## wurtzite ZnO (P63mc), Na on Zn's site next to Na on Zn's site, charge -1, spin 1/2, about Cs symmetry, nucleus: Zn with 4 O at 1.93 to 2.00 Å, 4.59 Å from the atom with the most spin, mean of 2 alike
PBEsol on HSE06 geometries results
remark: another electronic state than HSE06's
⁶⁷Zn quadrupolar coupling constant CQ: -8.13 MHz
spin density integrated over the atom's Voronoi cell: 0.005 electrons